compound	symmetry	system	method	incompressibility [GPa]	experimental value
ZnSnCl6	R-3	-	MACE-MPA-0 (machine-learned potential)	19	-
Lu2TaNbO8	C2	-	MACE-MPA-0 (machine-learned potential)	159	-
tetragonal PdS	-	-	DFT-r2SCAN	126	-
YScGaN3	P3m1	-	PET-OMat-S (machine-learned potential)	174	-
BaSnO2	P4mm	-	DFT (LDA)	72	-
Y4AgHg2In	R-3m	-	DFT-PBEsol	72	-
AlP	F-43m	on the lattice of AlAs	DFT-PBEsol	53	unstrained AlP (F-43m): bulk modulus = 95 GPa
bcc Fe	Im-3m	at 2 gigapascals	DFT-PBE	207	Fe (Im-3m) at ambient pressure: bulk modulus = 168 GPa (293 K)